First-principles data

[rev-vdW-DF2] two α-In2Se3-type Al2Te3 layers, the upper one fourfold side up and the lower one fourfold side down, sliding from AbBcA BaCcB to AbBcA CbAaC stacking, stacking sequence read from the bottom up, capital letters denote anions (remark: not checked against measurements; sensitive to the choice of valence shells): energy of a shear domain wall (Frenkel-Kontorova model) = 0.745 eV/nm, energy of a tensile domain wall (Frenkel-Kontorova model) = 1.302 eV/nm, width of a tensile domain wall (Frenkel-Kontorova model) = 6.64 nm
[r2SCAN+rVV10] AbBcBbA BcCaCcB to AbBcBbA CaAbAaC sliding transition of a parallel WSi2N4 bilayer, biaxially strained by -4%, stacking written from the bottom layer up, anion sites capitalized (remark: not checked against measurements): energy of a shear domain wall (Frenkel-Kontorova model) = 1.574 eV/nm, energy of a tensile domain wall (Frenkel-Kontorova model) = 2.731 eV/nm, width of a tensile domain wall (Frenkel-Kontorova model) = 14.72 nm
[optB86b-vdW] bilayer of BiTeCl (Te-Bi-Cl from the bottom) on BiTeCl (Cl-Bi-Te from the bottom) sliding from AcB CaB to AcB AbC stacking, stacking sequence read from the bottom up, capital letters denote anions (remark: not checked against measurements; sensitive to the choice of valence shells): energy of a shear domain wall (Frenkel-Kontorova model) = 0.560 eV/nm, energy of a tensile domain wall (Frenkel-Kontorova model) = 0.918 eV/nm, width of a tensile domain wall (Frenkel-Kontorova model) = 4.21 nm
[LDA] bilayer GaSe (parallel, AbbA BccB → AbbA CaaC sliding), compressed along the stacking direction at 8 GPa, stacking written bottom first, anions in caps (remark: not checked against measurements): energy of a shear domain wall (Frenkel-Kontorova model) = 1.653 eV/nm, energy of a tensile domain wall (Frenkel-Kontorova model) = 2.675 eV/nm, width of a tensile domain wall (Frenkel-Kontorova model) = 2.80 nm
[r2SCAN+rVV10] WSSe bilayer on the AbA BcB-to-AbA CaC sliding path, upper layer S-W-Se and lower layer Se-W-S (bottom to top), biaxially strained by -2%, stacking written from the bottom layer up, anion sites capitalized (remark: not checked against measurements): energy of a shear domain wall (Frenkel-Kontorova model) = 1.003 eV/nm, energy of a tensile domain wall (Frenkel-Kontorova model) = 1.586 eV/nm, width of a tensile domain wall (Frenkel-Kontorova model) = 7.41 nm